Computed values

formula	space group	method	result
BaAu6Al4	P1	r2SCAN meta-GGA	nearest neighbours (Au–Al) 2.48 Å; nearest neighbours (Ba–Au) 3.41 Å
TiTaMo2	P4/mmm	r2SCAN meta-GGA	nearest neighbours (Ta–Mo) 2.76 Å; nearest neighbours (Ti–Mo) 2.76 Å